Calculated properties

Calculations on HfO₂ (Pca2₁) doped with Sn at 6.25% of the cation sublattice ((111) film at 0% biaxial strain, one quasi-random Hf30Sn2O64 cell, uniform polarization reversal with the polar and spacer layers swapping roles) with HSE06 on r2SCAN+rVV10 geometries (remark: not checked against measurements; may be too low, as this method's own top may lie elsewhere) yield a switching barrier Eb of 37.0 meV per formula unit. With DFT-PBEsol, we obtain for w-AlN:Y with Y at 8.33% of cation sites ((0001) film at +2% biaxial strain, one quasi-random Al44Y4N48 cell, uniform polarization reversal through the layered hexagonal structure) (remark: not checked against measurements) a switching barrier Eb of 232.3 meV per formula unit and an energy of the switched state relative to the initial state, with the dopant sites unchanged of 0.4 meV per formula unit. Calculations on vacancy-compensated Lu-doped Pca2₁ HfO₂, Lu on 6.25% of cation sites and vacancies on 1.56% of O sites ((001) film at 0% biaxial strain, one quasi-random Hf30Lu2O63 cell, uniform polarization reversal through the tetragonal structure) with DFT-PBEsol (remark: not checked against measurements) yield a switching barrier Eb of 66.1 meV per formula unit, an energy of the switched state relative to the initial state, with the dopant sites unchanged of 10.7 meV per formula unit and a Ps along c (ΔP/2) of 50.1 μC cm⁻². Calculations on polar o-Hf₀.₅Zr₀.₅O₂ co-doped on the cation sublattice with Ca (3.12%) and Ta (6.25%) (stress-free, one quasi-random Zr15Hf14Ta2CaO64 cell, uniform polarization reversal through the tetragonal structure) with DFT (LDA) (remark: not checked against measurements) yield a switching barrier Eb of 51.6 meV per formula unit, an energy of the switched state relative to the initial state, with the dopant sites unchanged of -3.8 meV per formula unit and a Ps along c (ΔP/2) of 57.0 μC cm⁻². With DFT (r2SCAN), we obtain for oxygen-deficient ferroelectric o-phase Hf₀.₅Zr₀.₅O₂ (Pca2_1), uncompensated, O-site vacancy fraction 3.12% ((111) film at +2% biaxial strain, one quasi-random Hf16Zr16O62 cell, uniform polarization reversal with oxygen crossing the cation planes, through Pbcm) (remark: not checked against measurements) a switching barrier Eb of 164.0 meV per formula unit, an energy of the switched state relative to the initial state, with the dopant sites unchanged of -3.6 meV per formula unit and a Ps along c (ΔP/2) of 70.8 μC cm⁻². Calculations on vacancy-compensated Sr-doped Pca2₁ Hf₀.₇₅Zr₀.₂₅O₂, Sr on 6.25% of cation sites and vacancies on 3.12% of O sites (stress-free, one quasi-random Hf23Zr7Sr2O62 cell, uniform polarization reversal through the tetragonal structure) with DFT-PBEsol (remark: not checked against measurements; the tetragonal structure is distorted) yield a switching barrier Eb of 61.4 meV per formula unit, an energy of the switched state relative to the initial state, with the dopant sites unchanged of 59.7 meV per formula unit and a Ps along c (ΔP/2) of 42.3 μC cm⁻². With HSE06 on r2SCAN+rVV10 geometries, we obtain for zinc- and zirconium-codoped wurtzite AlN, with 16.7% and 16.7% of cation sites occupied, respectively ((0001) film at +2% biaxial strain, one quasi-random Al32Zn8Zr8N48 cell, uniform polarization reversal through the layered hexagonal structure) (remark: not checked against measurements) a switching barrier Eb of 200.2 meV per formula unit. Calculations on zinc- and tin-codoped wurtzite GaN, with 12.5% and 12.5% of cation sites occupied, respectively (stress-free, one quasi-random Ga36Zn6Sn6N48 cell, lowest unconstrained path found for polarization reversal in 48 formula units) with DFT (LDA) (remark: not checked against measurements) yield a switching barrier Eb of 107.9 meV per formula unit. With DFT (r2SCAN), we obtain for wurtzite ZnO:Y with 12.5% cation-site substitution and 6.25% of cation sites vacant for charge compensation (stress-free, one quasi-random Zn39Y6O48 cell, lowest unconstrained path found for polarization reversal in 48 formula units) (remark: not checked against measurements) a switching barrier Eb of 59.1 meV per formula unit. Calculations on wurtzite-phase AlN in which 25% of the cations are replaced by magnesium and 25% by hafnium, with every second basal cation layer left undoped (stress-free, Al24Mg12Hf12N48 cell, lowest unconstrained path found for polarization reversal in 48 formula units) with HSE06 on r2SCAN+rVV10 geometries (remark: not checked against measurements) yield a switching barrier Eb of 34.2 meV per formula unit. Calculations on vacancy-compensated Sr-doped Pca2₁ HfO₂, Sr on 6.25% of cation sites and vacancies on 3.12% of O sites ((001) film at 0% biaxial strain, one quasi-random Hf30Sr2O62 cell, lowest unconstrained path found for polarization reversal in 32 formula units) with DFT-PBEsol (remark: not checked against measurements) yield a switching barrier Eb of 26.8 meV per formula unit. Calculations on wurtzite GaN with Ca on 8.33% of the cation sites and Hf on 8.33% of the cation sites ((0001) film at +2% biaxial strain, one quasi-random Ga40Ca4Hf4N48 cell, uniform polarization reversal through the layered hexagonal structure) with DFT (LDA) (remark: not checked against measurements) yield a switching barrier Eb of 335.6 meV per formula unit, an energy of the switched state relative to the initial state, with the dopant sites unchanged of 10.8 meV per formula unit and a Ps along c (ΔP/2) of 116.9 μC cm⁻². Calculations on vacancy-compensated Sc-doped Pca2₁ Hf₀.₇₅Zr₀.₂₅O₂, Sc on 12.5% of cation sites and vacancies on 3.12% of O sites (stress-free, one quasi-random Hf21Zr7Sc4O62 cell, lowest unconstrained path found for polarization reversal in 32 formula units) with HSE06 on r2SCAN+rVV10 geometries (remark: not checked against measurements) yield a switching barrier Eb of 24.0 meV per formula unit. With DFT (LDA), we obtain for w-Al₀.₆₇Sc₀.₃₃N:Y with Y at 16.7% of cation sites ((0001) film at +1% biaxial strain, one quasi-random Al24Sc16Y8N48 cell, uniform polarization reversal through the layered hexagonal structure) (remark: not checked against measurements) a switching barrier Eb of 85.5 meV per formula unit and an energy of the switched state relative to the initial state, with the dopant sites unchanged of 0.8 meV per formula unit. With DFT (r2SCAN), we obtain for polar orthorhombic (Pca21) Hf0.25Zr0.75O2 with Y on 6.25% of the cation sites and compensating vacancies on 1.56% of the O sites (stress-free, one quasi-random Zr23Hf7Y2O63 cell, uniform polarization reversal through the tetragonal structure) (remark: not checked against measurements) a switching barrier Eb of 36.6 meV per formula unit, an energy of the switched state relative to the initial state, with the dopant sites unchanged of 14.4 meV per formula unit and a Ps along c (ΔP/2) of 46.7 μC cm⁻². Calculations on wurtzite GaN with Mg on 12.5% of the cation sites and Mo on 4.17% of the cation sites (stress-free, one quasi-random Ga40Mg6Mo2N48 cell, lowest unconstrained path found for polarization reversal in 48 formula units) with HSE06 on r2SCAN+rVV10 geometries (remark: not checked against measurements) yield a switching barrier Eb of 93.0 meV per formula unit.